r2SCAN meta-GGA gives Zr on Si's site next to Zr on Si's site in alpha-quartz SiO2 (space group P3221) (net spin 0 μB at charge 0 and 1 μB at charge -1, in a metastable form at charge 0) (remark: the same atoms are lower as another defect; the pair isn't bound at some charges; such energies were too low in their lab check) a vertical photoionization energy (electron release from charge -1) of 2.45 eV and a vertical emission energy if radiative (hole capture at charge -1) of 4.16 eV. HISS gives O on N's site next to interstitial H in β-Si3N4 (space group P63/m) (on the N site with 3 Si neighbours at a mean 1.74 Å, net spin 0 μB at charge -2 and 1 μB at charge -3, in a metastable form at charge -2) (remark: it has rearranged away from the named sites; one charge is never the lowest (negative U); the pair isn't bound at some charges; such values missed their lab check) a vertical photoionization energy (electron release from charge -3) of 1.82 eV and a vertical emission energy if radiative (hole capture at charge -3) of 4.80 eV. r2SCAN meta-GGA gives Ge on Al's site next to a vacancy of N in wurtzite AlN (space group P63mc) (net spin 1 μB at charge -1 and 0 μB at charge -2, in a metastable form at charge -2) (remark: one charge is never the lowest (negative U); a lower electronic state was found; such energies were too low in their lab check) a vertical photoionization energy (electron release from charge -2) of 1.21 eV and a vertical emission energy if radiative (hole capture at charge -2) of 3.69 eV. HISS predicts that a Ga atom occupying a Mg lattice site (Ga(Mg)) in rock salt MgO (net spin 0 μB at charge +1 and 1 μB at charge 0) (remark: one charge is never the lowest (negative U); such values missed their lab check) has a vertical photoionization energy (electron release from charge 0) of 3.05 eV and a vertical emission energy if radiative (hole capture at charge 0) of 4.76 eV. HSE06 hybrid DFT predicts that a F atom occupying an O lattice site (F(O)) in ordered Hf0.5Zr0.5O2 (space group Pc) (on the O site with 1 Hf + 2 Zr neighbours at a mean 2.11 Å, net spin 0 μB at charge +1 and 1 μB at charge 0, in a metastable form at charge +1) (remark: such energies were too low in their lab check) has a vertical photoionization energy (electron release from charge 0) of 1.39 eV. DD-r²SCAN gives La on Hf's site next to Zr on Hf's site in monoclinic HfO2 (space group P21/c) (net spin 1 μB at charge 0 and 0 μB at charge -1) (remark: the host also self-traps holes; such values missed their lab check) a vertical photoionization energy (hole release from charge 0) of 2.83 eV. r2SCAN meta-GGA predicts that a F atom occupying an O lattice site (F(O)) in sinoite (N2OSi2) (net spin 0 μB at charge +1 and 1 μB at charge 0) (remark: one charge is never the lowest (negative U); such energies were too low in their lab check) has a vertical photoionization energy (electron release from charge 0) of 4.38 eV and a vertical emission energy if radiative (hole capture at charge 0) of 1.25 eV. r2SCAN meta-GGA gives N on As's site next to a vacancy of As in zinc-blende GaAs (space group F-43m) (net spin 0 μB at charge +1 and 1 μB at charge 0) (remark: one charge is never the lowest (negative U); such energies were too low in their lab check) a vertical photoionization energy (electron release from charge 0) of 0.87 eV and a vertical emission energy if radiative (hole capture at charge 0) of 0.09 eV.